Calculated properties

rev-vdW-DF2 gives CCO/Rh(100) a d_min(C–Rh), adsorbate C to surface Rh of 2.13 Å, a r(C–C) within the adsorbate of 1.35 Å and an adsorbate C–O bond length of 1.16 Å.